## orthorhombic MgCaNaSbO (Pmmm, orthorhombic), (101) slab
r²SCAN+rVV10 results
specific surface energy: 0.67 J/m^2

## Al2CTe (I-42d)
HSE results
calculated minimum direct band gap: 1.37 eV
crystal density: 4.34 g/cc
ΔE vs. competing phases: 99 meV/atom

## cubic Al₃MgSi₅ (P4̄3m, cubic), (100) slab
r²SCAN results
specific surface energy: 0.87 J/m^2

## Cs2AgIn3Te6 (C2/c)
r²SCAN results
bulk modulus B: 20 GPa